DFT results

Ag$_2$In$_2$Sn (Cm, #8), (100) plane strained biaxially by +2% by PBEsol → maximum first-shell In–neighbour separation r$_{max}$ 3.311 Å, strain perpendicular to the (100) plane -3.843 %
SiO2 (P6222) by mBJ → electron effective mass 0.58 m_e; vs experiment: SiO2 (amorphous): electron mass 0.5 m_e (film, tunnelling effective mass, thermally grown thin oxide, Fowler-Nordheim tunnelling)